Calculated properties

Q: What does a collision-limit estimate on PBE0-D3(BJ) with Lindemann falloff give for the gas-phase reaction ZnI2 → ZnI + I (remark: not checked against measurements)?
A: The lg(k_upper / s⁻¹) at 300 °C, 100 Pa of N2 is -16.4.

Task: estimate the ωB97M-V//ωB97X-D3(BJ) result for gaseous AlHEt (name: ethylhydridoaluminium).
Answer: Al 3p weight in the excess-electron MO of the relaxed anion 47 %, Al 3s weight in the excess-electron MO of the relaxed anion 30 %, H 1s weight in the excess-electron MO of the relaxed anion 8 %, C 2p weight in the excess-electron MO of the relaxed anion 7 %, share of the attached electron's orbital in the relaxed anion not accounted for by the isolated atoms' occupied shells 6 % and root-mean-square radius of the excess electron's orbital at the optimized anion geometry 2.1 Å

Q: What does PBE0-D3(BJ)//ωB97X-D3(BJ) give for the gas-phase dissociative ionization e⁻ + AlMe3(AsH3) → AlMe3⁺ + AsH3 + 2 e⁻ (remark: not checked against measurements)?
A: The Eth (thermochemical, 0 K) is 9.13 eV.

Q: What does PBEsol on r2SCAN+rVV10 geometries give for perovskite BaSnO3 ((001) film at -2% biaxial strain, space group I4/mcm, pseudocubic axes a ≤ b) (remark: not checked against measurements)?
A: The average barium Born charge along a is 2.80 e, the average Z*bb(Ba) is 2.80 e, the mean Born effective charge Z*cc of Ba is 2.79 e, the average tin Born charge along a is 4.38 e, the average Z*bb(Sn) is 4.38 e and the mean Born effective charge Z*cc of Sn is 4.46 e.

Task: estimate the ωB97M-V/SMD//B3LYP-D4 with no outer waters result for aqueous [Ga(C2F3O2)(H2O)5]²⁺ (octahedral, singlet, ligand bound by 1 carboxyl O; ligand, in any protonation state: trifluoroacetate).
Answer: Ga IAO atomic charge 1.41 e, intrinsic atomic orbital charge on the trifluoroacetate ligand -0.59 e, average IAO charge per water ligand 0.24 e and IAO charge on the most positive H 0.458 e

Task: estimate the r2SCAN on r2SCAN+rVV10 geometries result for a free-standing (100) film of 6 cation layers cut from polar orthorhombic (Pca21) HfO2 (polar axis c, with 1 × (O replaced by NH) on each face per 25 Å² cell) (remark: not checked against measurements; sensitive to the arrangement of H).
Answer: size of the vacuum-level shift from one face to the other 0.00 eV

Task: estimate the ωB97M-V//PBE0-D3(BJ) result for the gas-phase reaction CH3CCC(CH3)O → CH3CCCO + CH3.
Answer: enthalpy change for the reaction at 298 K 359.6 kJ mol⁻¹

Q: What does DFT (r2SCAN) give for an In atom (bonded to 5 O; to 6 O without the defect; 2.28 Å from the defect) at an O vacancy (charge +2; the missing O was bonded to 1 In, 1 Ga and 1 Zn; nearest metals Ga at 2.1 Å, Zn at 2.1 Å, In at 2.3 Å, In at 3.7 Å and In at 3.8 Å) in amorphous In-Ga-Zn-O (In:Ga:Zn = 2:1:1) (remark: not checked against measurements; a learned potential made the glass; without the cell's charged background, about 0.2 eV higher per unit of positive charge; with the core hole its sign may differ)?
A: The In 1s binding energy shift in the initial-state approximation, relative to the In mean in the pristine film is 0.36 eV and the initial-state contribution to the In 1s binding energy shift, referenced to the same atom with no defect present is 0.87 eV.

Q: What does PBE0-D3(BJ) give for the gas-phase reaction MoO2Cl2 + H2O → MoO2Cl(OH) + HCl?
A: The imaginary frequency of the transition state (absolute value) is 685 cm^-1, the dTS(O-H), breaking bond is 1.297 Å, the dTS(Mo-Cl), breaking bond is 2.787 Å, the internuclear distance of the partially formed Cl-H bond in the activated complex is 1.458 Å and the internuclear distance of the partially formed Mo-O bond in the activated complex is 1.998 Å.

Task: estimate the DD-r2SCAN result for S on C's site in C in Fd-3m (in its lowest form at each charge).
Answer: diagonal component of the isotropic elastic dipole tensor, P11 = P22 = P33 (charge state +2, EF at VBM, positive for lattice expansion) 22.3 eV

Task: estimate the r2SCAN+rVV10 result for the band of the antisymmetric deformation of SiH3 bonded to Ge (mixed with the antisymmetric deformation of SiH3 bonded to Si; 2 modes per cell) at the reacting site after the step Si2H6(g) → SiH3* + SiH3* (at the two atoms of one dimer (bare Si and bare Ge)) on otherwise H-covered Si(001)-2×1 (2.4 nm² cell) (remark: not checked against measurements; this method's intensities are noisy on Si and Ge, and weak ones by twofold or more; the product may have lower forms).
Answer: infrared intensity per cell for polarization perpendicular to the surface 5.5 km/mol

Task: estimate the PBE0-D3(BJ)//ωB97X-D3(BJ) result for the gas-phase reaction Hf(MeCp)2(CH3)2 + B(OH)(OSiH3)2 → Hf(OB(OSiH3)2)(MeCp)2(CH3) + CH4 (second reactant: a molecular model of boron's hydroxyl; surface modeled: silica) (remark: not checked against measurements).
Answer: molar reaction enthalpy ΔrH at T = 298 K -191.2 kJ mol⁻¹

Task: estimate the RPBE-D3//r2SCAN+rVV10 result for WCl5 on a clean germanium (100) surface, p(2×2) reconstruction with asymmetric (buckled) dimers (intact molecule, surface coverage 0.78 nm^-2) (remark: the same calculation in r2SCAN+rVV10 missed its lab check; the gap nearly closes, so it's sensitive to the cell and method).
Answer: Ead (negative values indicate attraction to the surface) -1.89 eV

Q: What does ωB97X-D3(BJ) give for gaseous BH2(NHMe) (name: (methylamino)borane)?
A: The net atomic charge of boron in the Hirshfeld scheme is 0.11 e, the q_Hirshfeld of each terminal H on the central B is -0.07 e and the Hirshfeld charge on the methylamido ligand is 0.02 e.

Task: estimate the transition-state theory on r2SCAN+rVV10 result for the reaction O-H* + HfCl4 → O-HfCl3* + HCl at a full inhibitor layer of trimethoxy(propyl)silane (bound by Si(nPr)(OMe)3 + H* → SiC5H13O2* + CH4O; 1.8 per nm²), less one molecule per cell, on TiN(111), with a full layer of O in the places of the next N, and H on one O in three (1.62 nm² cell, gas at 10 Pa) (remark: not checked against measurements; with estimated vibrations).
Answer: log₁₀ of the net reaction rate per surface site (s⁻¹) at 150 °C, side reactions ignored 4.1, log₁₀ of the net reaction rate per surface site (s⁻¹) at 250 °C, side reactions ignored 4.1 and log₁₀ of the net reaction rate per surface site (s⁻¹) at 350 °C, side reactions ignored 4.1

Task: estimate the rev-vdW-DF2 result for SiF3N(CH3)2* → N(CH3)2* + SiF3* on Si-terminated tetragonal WSi2(112).
Answer: dTS(N-Si), breaking bond 1.92 Å, rigid-slab imaginary frequency at the first-order saddle point, given as a positive number 86 cm^-1, net charge on the adsorbate at the saddle point (Bader partitioning) -0.37 e and zero-point energy correction to the forward activation energy -0.01 eV